Q: What does r²SCAN give for the Sn_In defect in La6In2NO (space group Fm-3m) (1 out of 8) (remark: doubtful)?
A: The density of states within about 0.4 eV of the Fermi level is 0.529 states/eV per atom.

Task: estimate the HSE result for the O_N defect in GaAlNP (space group P-4m2) (1 out of 8).
Answer: density of states within about 0.4 eV of the Fermi level 0.052 states/eV per atom

Task: estimate the optPBE-vdW result for Sr2NiGe (space group R3m).
Answer: density of states within about 0.4 eV of the Fermi level 0.858 states/eV per atom

Task: estimate the HSE result for a neutral Hf vacancy in VHfTaC3 (space group P3m1) (24-atom cell).
Answer: density of states within about 0.4 eV of the Fermi level 0.265 states/eV per atom

Task: estimate the EV93 result for ScHf5C6 (space group C2/m).
Answer: density of states within about 0.4 eV of the Fermi level 0.234 states/eV per atom

Task: estimate the GGA-PBEsol result for HfZrTa2W4C8 (space group P-1).
Answer: density of states within about 0.4 eV of the Fermi level 0.257 states/eV per atom and energy of mixing from HfTaW2C4 and ZrTaW2C4 in the C2/m structure 0.270 meV/atom

Task: estimate the LDA result for Pd2In3 (space group P-3m1).
Answer: density of states within about 0.4 eV of the Fermi level 0.295 states/eV per atom

Task: estimate the GGA-PBEsol result for the Sn_i^{×} defect in ZrMn6GaSn5 (space group P-6m2) (39 atoms per supercell).
Answer: density of states within about 0.4 eV of the Fermi level 0.571 states/eV per atom, spin polarisation near the Fermi level -2.54 % and largest spin moment on one atom 2.429 μB

Task: estimate the LDA result for the Ga_Ti defect in L21 TiCu2Al (x_Ga = 12.5%).
Answer: density of states within about 0.4 eV of the Fermi level 0.409 states/eV per atom

Q: What does MS0 give for WPt6Ni (space group P4/mmm)?
A: The density of states within about 0.4 eV of the Fermi level is 0.716 states/eV per atom.

Q: What does HSE give for BaAg2Al (space group P63/mmc)?
A: The density of states within about 0.4 eV of the Fermi level is 0.466 states/eV per atom.

Task: estimate the SCAN+rVV10 result for ZnInPO (space group Pmc21).
Answer: density of states within about 0.4 eV of the Fermi level 0.080 states/eV per atom

Task: estimate the r²SCAN+SOC result for the Zr_Ti defect (next to 6 V) in Ti5V7 (space group P-3m1) (1 out of 15).
Answer: density of states within about 0.4 eV of the Fermi level 1.799 states/eV per atom

Q: What does rVV10 give for the Ga_Sn defect in HfSnPt2Se8 (space group P-1) (1 out of 4)?
A: The density of states within about 0.4 eV of the Fermi level is 0.266 states/eV per atom.

Task: estimate the HSE06+D3(BJ) result for the C_Se defect in 1T-TiSe2 (space group P-3m1) (1 out of 18).
Answer: density of states within about 0.4 eV of the Fermi level 0.196 states/eV per atom

Task: estimate the GGA-PBEsol result for the Si_Ge defect (8-fold site) in Y2Pt4InGe3 (space group C222) (1 out of 9).
Answer: density of states within about 0.4 eV of the Fermi level 0.535 states/eV per atom